Computed values

Crystal	Space group	Case	Theory	Surface formation energy [J/m2]
lithium scandate (LiScO2)	No. 92	(001) slab, 8.2 Å film	MACE-MPA-0 (machine-learned potential)	1.19